Pt2Si (I4/mmm) was studied in r²SCAN, where its energy below which phonons contribute half of the electrical resistivity at 77 K equals 9.3 meV.
Within r²SCAN, La2RhIn8 (P4/mmm) is found to have an energy below which phonons contribute half of the electrical resistivity at 77 K of 9.4 meV.
YTiNi (#129) was studied in r²SCAN, where its energy below which phonons contribute half of the electrical resistivity at 77 K equals 12 meV.
W3Mo (#123) was studied in r²SCAN, where its energy below which phonons contribute half of the electrical resistivity at 77 K equals 20 meV.
Within r²SCAN, SrPd5Ge2 (#71) is found to have an energy below which phonons contribute half of the electrical resistivity at 77 K of 9.3 meV.
Within r²SCAN, B2 nickel monoaluminide (#221) is found to have an energy below which phonons contribute half of the electrical resistivity at 77 K of 17 meV.
NaPt3B (#191) was studied in PBEsol+SOC, where its energy below which phonons contribute half of the electrical resistivity at 77 K equals 10 meV.
Within r²SCAN, SmRhSn (P-62m) is found to have an energy below which phonons contribute half of the electrical resistivity at 77 K of 10 meV.
Sr2Ca6Ir (#225) was studied in PBEsol+SOC, where its energy below which phonons contribute half of the electrical resistivity at 77 K equals 7.0 meV.
SrPtAs (P63/mmc) was studied in PBEsol+SOC, where its energy below which phonons contribute half of the electrical resistivity at 77 K equals 8.6 meV.
HfTiN2 (#141) was studied in PBEsol+SOC, where its energy below which phonons contribute half of the electrical resistivity at 77 K equals 18 meV.
SrAu2Al2 (P4/nmm) was studied in PBEsol+SOC, where its energy below which phonons contribute half of the electrical resistivity at 77 K equals 5.9 meV.